Calculated properties

Formula, Symmetry, Theory, Photon energy at which the direct absorption coefficient reaches 10 μm⁻¹ [eV], Coefficient of direct absorption for 589 nm light [per μm], Ideal solar cell efficiency for a 0.5 μm thick absorber with direct absorption only [%]
LuRa₂SbO₆, No. 225, r²SCAN shifted to the HSE06 gap, 6.10, 0.00, 0.0